First-principles data

HSE06 on r²SCAN geometries predicts that an O atom (bonded to 2 In and 1 Ga; 2.80 Å from the defect) at an O vacancy holding two H (charge 0; as two H on metals; the missing O was bonded to 1 In, 1 Ga and 1 Zn; nearest metals Ga at 1.7 Å, Zn at 1.8 Å, In at 2.7 Å, Zn at 2.8 Å and In at 3.5 Å) in reduced-density amorphous InGaZnO$_{4}$ (ρ = 5.24 g cm⁻³) (remark: such values missed their lab check; a learned potential made the glass) has a ¹⁷O NMR quadrupolar coupling parameter C_Q of 5.34 MHz.